| Formula | Theory | d_min (film–substrate) [Å] |
|---|---|---|
| ScSi(111) (Cmcm)/C(110) (Fd-3m) junction | r2SCAN+rVV10 | 1.87 |